Computed values

Within DFT-PBEsol, In₂S (Cmcm, No. 63) (under biaxial strain of -4.5% in the (001) plane, other dimensions fixed) (remark: without LO-TO splitting) is found to have a highest-frequency Γ mode without LO–TO splitting of 224 cm-1.